Calculated properties

1. O₃(ads) on Ir(111) (1.2 CH3C5H4/nm² preadsorbed), periodic surface cell of 1.61 square nanometres: rev-vdW-DF2 (remark: this method missed its lab check on clean surfaces; an adsorbed state may be short-lived; it may split as it lands) adsorption energy (negative values indicate binding) -2.88 eV
2. the aqueous cleavage of the Si-O bond of Si(OSiH3)2Cl-OSiH3 (a cluster model of SiO2) by water (helped by H3PO4), 3 further explicit waters, etchant at 1 mol/L, associative path: PBE0-D3(BJ)/SMD//B3LYP-D4 (remark: this method missed its lab check) Gibbs free energy of association of the separated reactants into the reactant complex at 25 °C 29.6 kJ/mol, Gibbs free energy of the first transition state (Si-O bond formation) relative to the separated reactants at 25 °C 55.6 kJ/mol, Gibbs free energy change from the isolated reactants to the second transition state (hydrogen transfer) at 25 °C 76.3 kJ/mol, second-intermediate free energy referenced to the free reactants (adduct, 25 °C) 61.9 kJ/mol, Gibbs free energy change for forming the third intermediate (adduct) from the isolated reactants at 25 °C 54.8 kJ/mol, ΔG_PC relative to isolated reactants (T = 25 °C) 39.5 kJ/mol
3. pristine Cu(111), reaction benzaldehyde → C7H5O* + H* (by C-H scission), 0.88 nm² periodic slab model: r2SCAN+rVV10 (remark: not checked against measurements) reaction energy before product desorption, relative to the separated reactants -0.54 eV
4. aniline adsorbed on amorphous SiO2 with 4.1 OH per nm², not dissociated, surface concentration 0.69E14 cm-2: RPA@PBEsol//r2SCAN+rVV10 (remark: the same calculation in CCSD(T)-corrected RPA+rSE missed its lab check; one small patch, and a learned potential made the glass; the surface is metastable, as it has a lower form) E_ads (negative for stable adsorption) -0.85 eV
5. electron-attachment-induced fragmentation of vapor-phase GeBrI into GeI⁻ and neutral Br: ωB97M-V//ωB97X-D3(BJ) (remark: not checked against measurements) thermodynamic threshold energy at 0 K 1.81 eV
6. amorphous multicomponent oxide with In, Ga and Zn cations in a mole ratio of 2:2:1, Ga atom (bonded to 4 O; 3.78 Å from the defect) at interstitial H (charge -1; as H on metal; nearest metals Zn at 1.6 Å, In at 2.3 Å, In at 2.6 Å, Ga at 3.4 Å and In at 3.6 Å): DFT-r2SCAN (remark: such values missed their lab check; a learned potential made the glass; usually not the lowest form at this charge) gallium-71 quadrupolar coupling C_Q 16.7 MHz, electric-field-gradient (EFG) asymmetry η 0.40
7. the gas-phase dissociative ionization e⁻ + FeOBr2 → FeBr2⁺ + O + 2 e⁻: CCSD(T)//ωB97X-D3(BJ) (remark: not checked against measurements; some of this molecule's thresholds have a large triples correction) thermodynamic threshold energy at 0 K 12.24 eV
8. the gas-phase reaction SeCl(SMe) → SeCl + SMe: a collision-limit estimate on r2SCAN-D4//PBE0-D3(BJ) (remark: not checked against measurements) upper limit of log10 k∞ (k∞ in s⁻¹) at 200 °C -9.3, upper limit of log10 k∞ (k∞ in s⁻¹) at 300 °C -4.6, upper limit of log10 k∞ (k∞ in s⁻¹) at 400 °C -1.4
9. Ti₇Cl₁₆ (space group #58): r2SCAN+rVV10//rev-vdW-DF2 (remark: not checked against measurements; open d shells are described poorly without a U; a lower electronic state may exist) Gibbs energy of formation, harmonic approximation, 200 °C, Cl₂ pressure 1 bar, from solid Ti -1.638 eV/atom, Gibbs energy of formation, harmonic approximation, 300 °C, Cl₂ pressure 1 bar, from solid Ti -1.580 eV/atom, Gibbs energy of formation, harmonic approximation, 400 °C, Cl₂ pressure 1 bar, from solid Ti -1.523 eV/atom
10. IGZO (space group #10), oxygen–zinc divacancy, ordered cation arrangement, at the O site with 2 Ga and 2 Zn nearest neighbours, mean distance 1.99 Å, net magnetization 0 μB in charge state +2 and 1 μB in charge state +1, metastable structure in charge state +2: HISS (remark: may be a broken-symmetry spin state; one charge is never the lowest (negative U); such barriers missed their lab check, and real ones can be far lower) Marcus electron-capture barrier, q = +2 0.57 eV, Marcus barrier for hole capture in charge state +1 0.05 eV
11. B3-type Al₀.₇₅Sc₀.₂₅N with Ga at 33.3% cation-site occupancy, unstressed, disorder represented by a single Al₂₀Ga₁₆Sc₁₂N₄₈ quasirandom cell: r2SCAN+rVV10 a lattice parameter 4.531 Å
12. gaseous AlMe2, name: dimethylaluminium: binary-encounter-Bethe (BEB) theory on Hartree-Fock orbitals with an ωB97M-V threshold (remark: not checked against measurements) 50 eV total electron ionisation (EI) cross-section 9.64 Å², 70 eV total electron ionisation (EI) cross-section 9.76 Å², 100 eV total electron ionisation (EI) cross-section 9.14 Å², 200 eV total electron ionisation (EI) cross-section 6.88 Å², 500 eV total electron ionisation (EI) cross-section 3.87 Å², 1000 eV total electron ionisation (EI) cross-section 2.31 Å²
13. aqueous cleavage of the Si-Si bond of SiH(OH)-SiH2 in the ring SiH(OH)(SiH2)4 (a cluster model of amorphous silicon) by F⁻, plus 3 explicit H2O, etchant conc. 1 M, proceeding associatively: LC-ωPBE-D3(BJ)/SMD//B3LYP-D4 (remark: this method missed its lab check) ΔG_PC relative to isolated reactants (T = 25 °C) -48.1 kJ/mol
14. Ge(110), with one H on each top Ge atom, etch step (*Ge)(*GeH)2GeH + NH3(g) → (*Ge)(*GeH)GeH(NH2) + *GeH2 (NH3 breaking the Ge-Ge chain bond), 1.36 nm² cell: transition-state theory on r2SCAN+rVV10 (remark: this method missed its lab check on barriers) log base 10 of the number of barrier crossings per second per open site from the gas at 25 °C and 1 Torr -25.6, log base 10 of the number of barrier crossings per second per open site from the gas at 250 °C and 1 Torr -13.6, log base 10 of the number of barrier crossings per second per open site from the gas at 600 °C and 1 Torr -7.1, decadic logarithm of the barrier-crossing rate constant in s⁻¹ from the adsorbed state at 25 °C -19.2
15. 4H-silicon carbide, Zn replacing Si, lattice site of multiplicity 2 and Wyckoff letter b, bonded to 4 C, bond lengths averaging 1.89 Å: DD-RSH-CAM (remark: a charge may not be stable) maximum stable charge state, q_max 1 e, lower limit of the stable charge states -2 e
16. N(CH3)3 adsorbed on Mo(110): detailed balance with unit sticking on rev-vdW-DF2 (remark: this method missed its lab check on binding energies) log10 k_des(200 °C) in s⁻¹ 4.9, log10 k_des(300 °C) in s⁻¹ 6.9, log10 k_des(400 °C) in s⁻¹ 8.2